monoclinic BeAs2 (space group C2/c), hole transport
functional: HSE06 with spin–orbit coupling
S (600 K, doping 1e+18 cm⁻³): 498 uV/K
S (600 K, doping 1e+19 cm⁻³): 310 uV/K
S (600 K, doping 1e+20 cm⁻³): 163 uV/K
S (600 K, doping 1e+21 cm⁻³): 66 uV/K

MnCu3 (space group I4/mmm)
functional: DFT (PBEsol)
resistivity ρa at room temperature: 4.4 uOhm cm
ρc(300 K): 3.4 uOhm cm

CeHf3O8 (space group P1), at 300 K
functional: r2SCAN meta-GGA
lattice component of thermal conductivity (κl): 5.0 W/m-K
phonon thermal conductivity of the isotopically pure crystal: 5.1 W/m-K
phonon thermal conductivity for a grain size of 100 nm: 3.7 W/m-K
phonon thermal diffusivity: 1.8 mm²/s
CV: 2.73 MJ/(m³ K)
Cv-weighted anharmonic phonon linewidth as % of frequency: 2.5

orthorhombic ScOBr (scandium oxybromide) (space group Pmmn)
functional: r²SCAN+rVV10
remark: without LO-TO splitting
ω_max(Γ): 583 cm^-1

monoclinic CaYP7O20 (space group C2/c)
functional: r2SCAN meta-GGA
RMS atomic displacement (P, a axis, 298 K): 0.098 Å
rms displacement of P along the b axis at 298 K: 0.099 Å
rms displacement of P along c at 298 K: 0.101 Å
RMS atomic displacement (O, a axis, 298 K): 0.149 Å
rms displacement of O along the b axis at 298 K: 0.148 Å
rms displacement of O along c at 298 K: 0.144 Å

triclinic AgMg2WO6 (space group P1)
functional: r2SCAN meta-GGA
remark: without LO-TO splitting
ω_max(Γ): 795 cm^-1

MnFeSbO6 (space group P42nm), at 300 K
functional: r²SCAN+U
50% quantile of the κL-weighted phonon frequency distribution: 91 cm^-1
90% quantile of the κL-weighted phonon frequency distribution: 214 cm^-1

rhombohedral K3B6O10Br (space group R3m)
functional: r2SCAN meta-GGA
F_vib(50 K): 108 meV atom⁻¹
F_vib(100 K): 106 meV atom⁻¹
F_vib(200 K): 97 meV atom⁻¹
F_vib(298 K): 83 meV atom⁻¹
F_vib(600 K): 12 meV atom⁻¹
F_vib(1000 K): -131 meV atom⁻¹